1. splitting of surface-bound Si$_{3}$H$_{8}$ into adsorbed SiH$_{3}$SiHSiH$_{3}$ and one hydrogen adatom on the silicon-terminated (112) face of tetragonal WSi$_{2}$ precovered with 14.5 fluorine atoms per square nanometer, 1.24 nm² surface supercell: harmonic transition-state theory on r2SCAN+rVV10//rev-vdW-DF2 (remark: the same calculation in rev-vdW-DF2 missed its lab check on clean surfaces' barriers; the layer has a lower arrangement that the search missed; the surface itself rearranges; counts from the reactant's rearranged layer; the top may be too high, as its layer is in a higher form than the reactant's; may include a further rebuilding of the surface) log10 of the reaction probability per collision from the gas (300 °C, if the layer doesn't block it) -6.4
2. the reaction Ru(tmm)(CO)3* → Ru(CH2C(CH)CH2)(CO)3* + H* on Al-terminated RuAl(100) precovered with 16.1 H per nm², 1.61 nm² cell, tmm: trimethylenemethane: harmonic transition-state theory on RPBE//rev-vdW-DF2 (remark: any barrier to entering the layer is left out; may be too fast, as any rise to the separated fragments isn't counted) log10 of the reaction probability per collision from the gas (300 °C, if the layer doesn't block it) -12.7
3. the reaction Ru(Me-amd)2(CO)2* → Ru(CH3NC(CH3)NCH2)(Me-amd)(CO)2* + H* on Ru(10-15) precovered with 11.8 H per nm², 1.69 nm² cell, Me-amd: N,N'-dimethylacetamidinate: harmonic transition-state theory on r2SCAN+rVV10//rev-vdW-DF2 (remark: the same calculation in rev-vdW-DF2 missed its lab check on clean surfaces' barriers; any barrier to entering the layer is left out; may be too fast, as any rise to the separated fragments isn't counted) log10 of the reaction probability per collision from the gas (300 °C, if the layer doesn't block it) 0.0
4. fragmentation of adsorbed SiH$_{2}$I$_{2}$ into adsorbed SiH$_{2}$I and one iodine adatom on the Si-terminated (111) face of C54 TiSi$_{2}$ precovered with fluorine at an areal density of 15.4 atoms/nm², 1.36 nm² surface supercell: harmonic transition-state theory on rev-vdW-DF2 (remark: this method missed its lab check on clean surfaces' barriers; the layer has a lower arrangement that the search missed; the surface itself rearranges; counts from the reactant's rearranged layer; the top may be too high, as its layer is in a higher form than the reactant's; may include a further rebuilding of the surface) log10 of the reaction probability per collision from the gas (300 °C, if the layer doesn't block it) -22.3
5. reaction AlH3(N(CH3)3)* → AlH2(N(CH3)3)* + H* on Al-terminated θ-CuAl2(001) precovered with 2.2 hfac per nm², 1.83 nm² cell, hfac: hexafluoroacetylacetonate: harmonic transition-state theory on optB88-vdW//rev-vdW-DF2 (remark: the same calculation in rev-vdW-DF2 missed its lab check on clean surfaces' barriers; the layer has a lower arrangement that the search missed; counts from the reactant's rearranged layer; the top may be too high, as its layer is in a higher form than the reactant's; the search may have missed a lower arrangement of the layer; may be too fast, as any rise to the separated fragments isn't counted) log10 of the reaction probability per collision from the gas (300 °C, if the layer doesn't block it) 0.0
6. the reaction SiH3Cl* → SiH2Cl* + H* on Si-terminated PtSi(011) (axes b < a < c) precovered with 3.8 CH3 per nm², 1.58 nm² cell: harmonic transition-state theory on r2SCAN+rVV10//rev-vdW-DF2 (remark: the same calculation in rev-vdW-DF2 missed its lab check on clean surfaces' barriers; any barrier to entering the layer is left out) log10 of the reaction probability per collision from the gas (300 °C, if the layer doesn't block it) -1.5
7. CO* → C* + O* on C-precovered Rh(211) (5.6 C atoms/nm²), 1.07 nm² surface supercell: harmonic transition-state theory on rev-vdW-DF2 (remark: this method missed its lab check on clean surfaces' barriers; the layer has a lower arrangement that the search missed; the layer rearranges into a lower form than its reference) log10 of the reaction probability per collision from the gas (300 °C, if the layer doesn't block it) -8.6
8. surface reaction SiCl$_{2}$F$_{2}$* → SiCl$_{2}$F* + F* on CsCl-type RuSi (110), Ru/Si-terminated, carrying 12.3 F per nm² beforehand, 0.97 nm² surface supercell: harmonic transition-state theory on optB88-vdW//rev-vdW-DF2 (remark: the same calculation in rev-vdW-DF2 missed its lab check on clean surfaces' barriers; the layer has a lower arrangement that the search missed; the surface itself rearranges; counts from the reactant's rearranged layer; may include a further rebuilding of the surface; only an estimate, as no saddle converged) log10 of the reaction probability per collision from the gas (300 °C, if the layer doesn't block it) -20.5
9. reaction CoCp(CO)2* → Co(CO)2* + (Cp)* on Co/Si-terminated CoSi(100) precovered with 1.9 (Cp) per nm², 1.56 nm² surface supercell: harmonic transition-state theory on r2SCAN+rVV10//rev-vdW-DF2 (remark: the same calculation in rev-vdW-DF2 missed its lab check on clean surfaces' barriers; the barrier may be far too high, as the path may not begin at the reactant's lowest pose; the energy of spin polarization is rev-vdW-DF2's; the slab's lower magnetic state isn't used; may be too fast, as any rise to the separated fragments isn't counted) log10 of the reaction probability per collision from the gas (300 °C, if the layer doesn't block it) 0.0
10. MoOF$_{4}$(ads) → MoOF$_{3}$(ads) + F(ads) on Mo(110) at an Al precoverage of 14.3 nm⁻², 1.12 nm² surface supercell: harmonic transition-state theory on r2SCAN+rVV10//rev-vdW-DF2 (remark: the same calculation in rev-vdW-DF2 missed its lab check on clean surfaces' barriers; may be too fast, as any rise to the separated fragments isn't counted) log10 of the reaction probability per collision from the gas (300 °C) 0.0
11. the reaction SiH2I2* → SiH2I* + I* on Si-terminated NbSi2(10-12) precovered with 7.8 CH3O per nm², 1.53 nm² cell: harmonic transition-state theory on optB88-vdW//rev-vdW-DF2 (remark: the same calculation in rev-vdW-DF2 missed its lab check on clean surfaces' barriers; the saddle has no imaginary mode on a rigid slab; the surface itself rearranges; the layer rearranges into a higher form than its reference, and a lower one may exist; any barrier to entering the layer is left out) log10 of the reaction probability per collision from the gas (300 °C, if the layer doesn't block it) -26.9
12. dissociation of adsorbed Ni(CO)$_{4}$ into adsorbed Ni(CO)$_{3}$ and CO on the Ni/Si-terminated NiSi(111) surface bearing 2.6 N(CH$_{3}$)$_{2}$ per nm², 1.16 nm² surface supercell: harmonic transition-state theory on r2SCAN+rVV10//rev-vdW-DF2 (remark: the same calculation in rev-vdW-DF2 missed its lab check on clean surfaces' barriers; the layer rearranges into a higher form than its reference, and a lower one may exist; any barrier to entering the layer is left out; may be too fast, as any rise to the separated fragments isn't counted) log10 of the reaction probability per collision from the gas (300 °C, if the layer doesn't block it) -3.9
13. reaction Ni(dmap)2* → Ni(dmap)* + dmap* on Al/Ni-terminated NiAl(110) precovered with 1.8 dmap per nm², 1.64 nm² cell, dmap: 1-dimethylamino-2-propoxide: harmonic transition-state theory on r2SCAN+rVV10//rev-vdW-DF2 (remark: the same calculation in rev-vdW-DF2 missed its lab check on clean surfaces' barriers; the layer rearranges into a higher form than its reference, and a lower one may exist; the search may have missed a lower arrangement of the layer; any barrier to entering the layer is left out; DFT didn't follow the whole path; may be too fast, as any rise to the separated fragments isn't counted) log10 of the reaction probability per collision from the gas (300 °C, if the layer doesn't block it) -3.1
14. HI* → H* + I* on Si-terminated NiSi$_{2}$(111) with 6.9 I/nm² preadsorbed, 1.15 nm² surface supercell: harmonic transition-state theory on r2SCAN+rVV10//rev-vdW-DF2 (remark: the same calculation in rev-vdW-DF2 missed its lab check on clean surfaces' barriers; any barrier to entering the layer is left out) log10 of the reaction probability per collision from the gas (300 °C, if the layer doesn't block it) -3.5
15. elementary step HCHO* → HCO* + H* on the Ir(111) surface precovered by 2.5 Me-amd nm⁻², 1.61 nm² cell, Me-amd: N,N'-dimethylacetamidinate: harmonic transition-state theory on RPBE//rev-vdW-DF2 (remark: any barrier to entering the layer is left out) log10 of the reaction probability per collision from the gas (300 °C, if the layer doesn't block it) -3.3
16. surface step HCl_ads → Cl_ads + H_ads on Mo$_{3}$Si(110) (Si-terminated) with 11.8 O per nm² preadsorbed, 1.35 nm² surface supercell: harmonic transition-state theory on r2SCAN+rVV10//rev-vdW-DF2 (remark: the same calculation in rev-vdW-DF2 missed its lab check on clean surfaces' barriers; the layer has a lower arrangement that the search missed; the surface itself rearranges) log10 of the reaction probability per collision from the gas (300 °C, if the layer doesn't block it) -3.6